We ran B2GP-PLYP-D3(BJ)//ωB97X-D3(BJ) on the gas-phase dissociative ionization e⁻ + SePh2 → SePh + Ph⁺ + 2 e⁻ (remark: not checked against measurements) and found that its thermochemical onset at 0 K is 11.34 eV.
When interstitial Cu in zinc-blende AlP (space group F-43m) (charge +1) is calculated with r2SCAN + T-matrix (remark: not checked against measurements; the defect's scattering is probably a little low; a charged defect's resonance can depend on the cell's size), the lowest phonon scattering resonance frequency (sharp or broad) from phase-shift analysis is 2.4 THz.